formula  system  theory  remark  result
the gas-phase reaction GaCl2 → GaCl + Cl  -  CCSD(T)//PBE0-D3(BJ)  not checked against measurements  bond dissociation enthalpy at 298 K 181.0 kJ/mol
gas-phase reaction MoCl5(OtBu) → MoCl5 + OtBu  -  CCSD(T)//PBE0-D3(BJ)  not checked against measurements  bond dissociation enthalpy at 298 K 213.2 kJ/mol
gas-phase reaction Hf(SiH3)(NMe2)3 → Hf(SiH3)(NMe2)2 + NMe2  -  CCSD(T)//PBE0-D3(BJ)  not checked against measurements  bond dissociation enthalpy at 298 K 431.3 kJ/mol
gas-phase reaction Co(iPr-amd)3 → Co(iPr-amd)2 + iPr-amd  iPr-amd: N,N'-diisopropylacetamidinato  r2SCAN-D4//PBE0-D3(BJ)  not checked against measurements; the functionals disagree widely  bond dissociation enthalpy at 298 K 186.2 kJ/mol
the gas-phase reaction AsH2(NHMe) → AsH2 + NHMe  -  r2SCAN-D4//PBE0-D3(BJ)  not checked against measurements  bond dissociation enthalpy at 298 K 226.3 kJ/mol
gas-phase reaction TaEtCl4 → TaEtCl3 + Cl  -  r2SCAN-D4//PBE0-D3(BJ)  -  bond dissociation enthalpy at 298 K 385.3 kJ/mol
the gas-phase reaction Ga(acnac) → Ga + acnac  acnac: 4-methylamino-3-penten-2-onato  CCSD(T)//PBE0-D3(BJ)  not checked against measurements  bond dissociation enthalpy at 298 K 397.6 kJ/mol
gas-phase reaction Hf(MeCp)2Me(OMe) → Hf(MeCp)Me(OMe) + MeCp  -  ωB97M-V//PBE0-D3(BJ)  not checked against measurements  bond dissociation enthalpy at 298 K 397.7 kJ/mol; Gibbs energy of reaction at 298 K and 1 bar 326 kJ/mol; Gibbs energy of reaction at 500 K and 1 bar 279 kJ/mol; Gibbs energy of reaction at 700 K and 1 bar 232 kJ/mol
gas-phase reaction Ti(NMe2)4(CO) → Ti(NMe2)4 + CO  -  r2SCAN-D4//PBE0-D3(BJ)  not checked against measurements; a ligand is only loosely held  bond dissociation enthalpy at 298 K 10.5 kJ/mol
gas-phase reaction SiMe3(iPr-amd) → SiMe3 + iPr-amd  iPr-amd: N,N'-diisopropylacetamidinato  ωB97M(2)//PBE0-D3(BJ)  not checked against measurements  bond dissociation enthalpy at 298 K 392.3 kJ/mol
gas-phase reaction SbH2(OEt) → SbH2 + OEt  -  ωB97M(2)//PBE0-D3(BJ)  not checked against measurements  bond dissociation enthalpy at 298 K 276.1 kJ/mol
gas-phase reaction GaH2I → GaHI + H  -  ωB97M-V//PBE0-D3(BJ)  not checked against measurements  bond dissociation enthalpy at 298 K 320.6 kJ/mol; Gibbs energy of reaction at 298 K and 1 bar 285 kJ/mol; Gibbs energy of reaction at 500 K and 1 bar 260 kJ/mol; Gibbs energy of reaction at 700 K and 1 bar 234 kJ/mol
gas-phase reaction SnMeCl3 → SnMeCl2 + Cl  -  ωB97M(2)//PBE0-D3(BJ)  -  bond dissociation enthalpy at 298 K 373.0 kJ/mol
gas-phase reaction WCp(CO)2(NO) → WCp(CO)2 + NO  -  ωB97M(2)//PBE0-D3(BJ)  not checked against measurements; a ground state's spin is unsure  bond dissociation enthalpy at 298 K 420.9 kJ/mol
gas-phase reaction AsH2(iBu) → AsH2 + iBu  -  PBE0-D3(BJ)  -  bond dissociation enthalpy at 298 K 249.6 kJ/mol; reaction entropy at 298 K and 1 bar 174 J/(mol K)
gas-phase reaction GaCl2(dmp) → GaCl2 + dmp  dmp: 3-dimethylaminopropyl  CCSD(T)//PBE0-D3(BJ)  not checked against measurements  bond dissociation enthalpy at 298 K 423.3 kJ/mol
gas-phase reaction Fe(C2H4)(CO)4 → Fe(CO)4 + C2H4  -  ωB97M-V//PBE0-D3(BJ)  this method missed its lab check; unsure, as CCSD(T) disagrees; a ground state's spin is unsure  bond dissociation enthalpy at 298 K 112.8 kJ/mol; Gibbs energy of reaction at 298 K and 1 bar 56 kJ/mol; Gibbs energy of reaction at 500 K and 1 bar 17 kJ/mol; Gibbs energy of reaction at 700 K and 1 bar -21 kJ/mol
gas-phase reaction RhCp(vtms)(CO) → RhCp(CO) + SiMe3(vinyl)  vtms: vinyltrimethylsilane  ωB97M(2)//PBE0-D3(BJ)  not checked against measurements; a ground state's spin is unsure  bond dissociation enthalpy at 298 K 221.4 kJ/mol
gas-phase reaction InBr3(PMe3) → InBr3 + PMe3  -  r2SCAN-D4//PBE0-D3(BJ)  this method missed its lab check  bond dissociation enthalpy at 298 K 138.4 kJ/mol
the gas-phase reaction SnMe3Et → SnMe3 + Et  -  PBE0-D3(BJ)  -  bond dissociation enthalpy at 298 K 262.4 kJ/mol; reaction entropy at 298 K and 1 bar 180 J/(mol K)
the gas-phase reaction BiH2(iBu) → BiH2 + iBu  -  PBE0-D3(BJ)  not checked against measurements  bond dissociation enthalpy at 298 K 190.4 kJ/mol; reaction entropy at 298 K and 1 bar 173 J/(mol K)
gas-phase reaction BH2(SiMe3) → BH2 + SiMe3  -  r2SCAN-D4//PBE0-D3(BJ)  not checked against measurements  bond dissociation enthalpy at 298 K 336.6 kJ/mol
gas-phase reaction Ni(CO)3(NCMe) → Ni(CO)3 + MeCN  NCMe: acetonitrile  PBE0-D3(BJ)  this method missed its lab check  bond dissociation enthalpy at 298 K 58.3 kJ/mol; reaction entropy at 298 K and 1 bar 137 J/(mol K)
the gas-phase reaction CoCl2(C2H4) → CoCl2 + C2H4  -  PBE0-D3(BJ)  this method missed its lab check  bond dissociation enthalpy at 298 K 55.3 kJ/mol; reaction entropy at 298 K and 1 bar 112 J/(mol K)